Calculated properties

According to MACE-MPA-0 (machine-learned potential), lanthanum palladium silver germanide (La₂PdAgGe₂) [P6̄m2, #187] has an elastic modulus C44 of 25.16 GPa, a Poisson's ratio (Voigt–Reuss–Hill average) of 0.324, a longitudinal sound speed in the polycrystalline material of 3.691 km s⁻¹, a transverse elastic wave velocity in the polycrystal of 1.885 km s⁻¹ and a Debye temperature (elastic) of 217.5 K.

According to PET-OMat-S (machine-learned potential), VSi4C5 [P3m1] has an elastic modulus C44 of 84.61 GPa, a Poisson's ratio (Voigt–Reuss–Hill average) of 0.241, a longitudinal sound speed in the polycrystalline material of 10.37 km s⁻¹, a transverse elastic wave velocity in the polycrystal of 6.055 km s⁻¹ and a Debye temperature (elastic) of 906.6 K.